First-principles data

Task: estimate the Boltzmann equation in PET-MAD, on a structure that the potential relaxed and DFT didn't result for TlCu₃O₂ (P3̄m1) (temperature: 300).
Answer: MLIP-BTE average phonon linewidth normalized by frequency at room temperature 15.07 %

As measured, AgCl (Fm-3m) has a formation enthalpy of -127.07 kJ/mol, or -0.6585 eV/atom (chlorargyrite, 298.15 K).
Task: estimate the r2SCAN+rVV10 result for rock-salt silver monochloride.
Answer: heat of formation -0.67 eV atom⁻¹

Q: What does G₀W₀@r2SCAN give for YCl3 (R-3c) (gap: G0W0)?
A: The calculated minimum direct G0W0 band gap without excitonic effects is 7.82 eV.

Task: estimate the HSE06 hybrid DFT result for Sm₂Hg₂W₃O₁₂(SO₄) (P1) (remark: 4f levels left out).
Answer: calculated smallest valence-to-conduction band separation at the same k-point 4.20 eV and calculated electronic band gap Eg with SOC included 4.07 eV